1. AgGaSc (space group P6_3/mmc): PET-OMat-S (machine-learned potential) elastic modulus C11 83.17 GPa, elastic modulus C12 106.2 GPa, elastic modulus C13 29.22 GPa, elastic modulus C33 177.3 GPa, elastic modulus C44 13.53 GPa
2. GaGe5 (space group P-3m1): PET-MAD-S 1.6 (machine-learned potential) (remark: doubtful: it relaxed to a cell whose proportions differ from the given one's by over 8%) elastic modulus C11 60.51 GPa, elastic modulus C12 63.09 GPa, elastic modulus C13 67.03 GPa, elastic modulus C33 86.30 GPa, elastic modulus C44 3.76 GPa
3. Cl6LuRb3 (space group R-3): SevenNet-0 (machine-learned potential) elastic modulus C11 21.77 GPa, elastic modulus C12 13.74 GPa, elastic modulus C13 9.28 GPa, elastic modulus C33 24.16 GPa, elastic modulus C44 1.60 GPa
4. KLiO4S (space group I-4): GGA-PBEsol (remark: doubtful: the cell is unstable against strain in DFT) elastic modulus C11 55.39 GPa, elastic modulus C12 22.00 GPa, elastic modulus C13 26.63 GPa, elastic modulus C33 40.86 GPa, elastic modulus C44 -156.2 GPa
5. Cu6ScY (space group P4/mmm): MACE-MPA-0 (machine-learned potential) elastic modulus C11 125.7 GPa, elastic modulus C12 48.14 GPa, elastic modulus C13 85.34 GPa, elastic modulus C33 94.90 GPa, elastic modulus C44 22.37 GPa
6. GeSe3Sn2 (space group P3m1): GGA-PBEsol elastic modulus C11 99.70 GPa, elastic modulus C12 25.19 GPa, elastic modulus C13 35.34 GPa, elastic modulus C33 60.98 GPa
7. In2NiZr3 (space group P-3m1): GGA-PBEsol (remark: doubtful: the cell is unstable against strain in DFT) elastic modulus C11 134.9 GPa, elastic modulus C12 126.9 GPa, elastic modulus C13 90.40 GPa, elastic modulus C33 164.4 GPa, elastic modulus C44 7.03 GPa
8. AtBa2KO6 (space group R-3): PET-MAD-S 1.6 (machine-learned potential) elastic modulus C11 96.40 GPa, elastic modulus C12 59.19 GPa, elastic modulus C13 47.68 GPa, elastic modulus C33 103.8 GPa, elastic modulus C44 20.09 GPa
9. MgNa2SiSe4 (space group I-42m): PET-OMAD-S (machine-learned potential) elastic modulus C11 39.82 GPa, elastic modulus C12 32.26 GPa, elastic modulus C13 24.16 GPa, elastic modulus C33 56.40 GPa, elastic modulus C44 -1.21 GPa
10. GeRuSi (space group P-62m): GGA-PBEsol (remark: doubtful: the cell is unstable against strain in DFT) elastic modulus C11 167.8 GPa, elastic modulus C12 195.6 GPa, elastic modulus C13 120.5 GPa, elastic modulus C33 190.5 GPa, elastic modulus C44 9.68 GPa
11. IIn2LaO4 (space group P4/mmm): MACE-MPA-0 (machine-learned potential) (remark: doubtful: the cell is unstable against strain in DFT) elastic modulus C11 176.5 GPa, elastic modulus C12 71.95 GPa, elastic modulus C13 33.13 GPa, elastic modulus C33 94.25 GPa, elastic modulus C44 -18.65 GPa
12. N6W5Zr (space group P-3m1): GGA-PBEsol (remark: doubtful: the cell is unstable against strain in DFT) elastic modulus C11 309.9 GPa, elastic modulus C12 466.2 GPa, elastic modulus C13 279.5 GPa, elastic modulus C33 428.0 GPa, elastic modulus C44 190.9 GPa
13. Ru7Pd (space group Im-3m): GGA-PBEsol (remark: doubtful: the cell is unstable against strain in DFT) elastic modulus C11 96.19 GPa, elastic modulus C12 400.4 GPa, elastic modulus C44 180.2 GPa
14. CoGaPdTi (space group F-43m): GGA-PBEsol (remark: doubtful: the cell is unstable against strain in DFT) elastic modulus C11 170.5 GPa, elastic modulus C12 189.7 GPa, elastic modulus C44 81.84 GPa
15. Ta2PdAu3 (space group P4mm): HSE (remark: doubtful: the cell is unstable against strain in DFT) elastic modulus C11 184.2 GPa, elastic modulus C12 278.0 GPa, elastic modulus C13 167.2 GPa, elastic modulus C33 328.9 GPa, elastic modulus C44 89.81 GPa
16. F5HgK2 (space group P4/mmm): GGA-PBEsol (remark: doubtful: the cell is unstable against strain in DFT) elastic modulus C11 26.08 GPa, elastic modulus C12 6.51 GPa, elastic modulus C13 14.60 GPa, elastic modulus C33 51.49 GPa, elastic modulus C44 -39.59 GPa
17. HgS2Sn (space group P3m1): PET-OMAD-S (machine-learned potential) (remark: doubtful: it relaxed to a cell whose proportions differ from the given one's by over 8%) elastic modulus C11 76.63 GPa, elastic modulus C12 21.58 GPa, elastic modulus C13 5.22 GPa, elastic modulus C33 21.42 GPa, elastic modulus C44 -2.26 GPa
18. Au2InSn (space group I-4m2): GGA-PBEsol (remark: doubtful: the cell is unstable against strain in DFT) elastic modulus C11 105.7 GPa, elastic modulus C12 96.93 GPa, elastic modulus C13 79.57 GPa, elastic modulus C33 98.57 GPa, elastic modulus C44 -20.71 GPa
19. AgAu2Pd2Sn (space group P-4m2): GGA-PBEsol (remark: doubtful: the cell is unstable against strain in DFT) elastic modulus C11 105.0 GPa, elastic modulus C12 144.5 GPa, elastic modulus C13 100.7 GPa, elastic modulus C33 169.8 GPa, elastic modulus C44 42.87 GPa
20. LaPtSn3 (space group I4mm): PET-OMAD-S (machine-learned potential) elastic modulus C11 92.45 GPa, elastic modulus C12 71.42 GPa, elastic modulus C13 63.97 GPa, elastic modulus C33 107.4 GPa, elastic modulus C44 -62.55 GPa
21. TiCu2Ir (space group Fm-3m): HSE (remark: doubtful: the cell is unstable against strain in DFT) elastic modulus C11 94.30 GPa, elastic modulus C12 253.6 GPa, elastic modulus C44 108.5 GPa
22. BCuPt2 (space group P-3m1): SevenNet-0 (machine-learned potential) (remark: doubtful: it relaxed to a cell whose proportions differ from the given one's by over 8%) elastic modulus C11 212.1 GPa, elastic modulus C12 182.7 GPa, elastic modulus C13 191.9 GPa, elastic modulus C33 220.3 GPa, elastic modulus C44 92.70 GPa
23. HfTiZn (space group P4/nmm): PET-OMAD-S (machine-learned potential) elastic modulus C11 101.2 GPa, elastic modulus C12 108.9 GPa, elastic modulus C13 84.14 GPa, elastic modulus C33 157.0 GPa, elastic modulus C44 33.37 GPa
24. NPdScTi2 (space group I4/mcm): SevenNet-0 (machine-learned potential) elastic modulus C11 226.1 GPa, elastic modulus C12 131.0 GPa, elastic modulus C13 105.8 GPa, elastic modulus C33 206.7 GPa, elastic modulus C44 -11.27 GPa